Computed values

Q: What does r²SCAN+U+rVV10 give for KMo2O2Cl7 (C2/c)?
A: The formation energy is -1.45 eV/atom.

Task: estimate the r2SCAN result for Sc5Sb (Cmmm, orthorhombic).
Answer: formation energy -0.36 eV/atom

Task: estimate the r2SCAN result for AcBS3 (Pna2_1, orthorhombic).
Answer: formation energy -1.60 eV/atom

Q: What does r²SCAN+rVV10 give for Rb2Cu2ThTe4 (C2/m, monoclinic)?
A: The formation energy is -1.01 eV/atom.

Q: What does r²SCAN+rVV10 give for Pt2GaTe3 (P-3m1, trigonal)?
A: The formation energy is -0.43 eV/atom.

Task: estimate the r2SCAN result for PdVS2 (R-3m).
Answer: formation energy -0.79 eV/atom

Task: estimate the r2SCAN result for RbK2Tb(PO4)2 (P-3m1, trigonal).
Answer: formation energy -2.81 eV/atom

Q: What does r2SCAN give for Sc3Mg2Al (P-3m1, trigonal)?
A: The formation energy is -0.20 eV/atom.

Q: What does r²SCAN+rVV10 give for NH4InI4 (I4_1/a, tetragonal)?
A: The formation energy is -0.54 eV/atom.

Q: What does r²SCAN+rVV10 give for MgInBi2 (P4/mmm, tetragonal)?
A: The formation energy is -0.03 eV/atom.

Q: What does r²SCAN+rVV10 give for C5H5CuN3O6 (C2/c, monoclinic)?
A: The formation energy is -0.43 eV/atom.

Q: What does r2SCAN give for CuInO2 (copper indium oxide) (I-42d, tetragonal)?
A: The formation energy is -1.04 eV/atom.

Task: estimate the r2SCAN result for zincblende beryllium polonide (F-43m, cubic).
Answer: formation energy -0.13 eV/atom

Task: estimate the r2SCAN result for Na4FeH6 (P4/mnc, tetragonal).
Answer: formation energy -0.21 eV/atom

Q: What does r2SCAN give for CaRu2SiP (I4mm, tetragonal)?
A: The formation energy is -0.94 eV/atom.

Task: estimate the r2SCAN result for WMo (C2/m, monoclinic).
Answer: formation energy 0.01 eV/atom

Task: estimate the r2SCAN result for ScAgZn6 (P-6m2, hexagonal).
Answer: formation energy -0.13 eV/atom

Task: estimate the r2SCAN result for La2NiPdGe4 (Amm2, orthorhombic).
Answer: formation energy -0.84 eV/atom

Task: estimate the r²SCAN+rVV10 result for Rb2GeOTeSe (C2/m, monoclinic).
Answer: formation energy -1.23 eV/atom

Task: estimate the r2SCAN result for antiperovskite MgCo3C (Pm-3m, cubic).
Answer: formation energy 0.05 eV/atom

Task: estimate the r²SCAN+rVV10 result for Bi3InS6 (R3m).
Answer: formation energy -0.50 eV/atom

Task: estimate the r2SCAN result for Cd2PaVO6 (R3, rhombohedral).
Answer: formation energy -2.47 eV/atom

Task: estimate the r2SCAN result for Mg2Ni3As (P6_3/mmc, hexagonal).
Answer: formation energy -0.39 eV/atom

Task: estimate the r2SCAN result for Fe5Al2Si (I4/mmm, tetragonal).
Answer: formation energy -0.16 eV/atom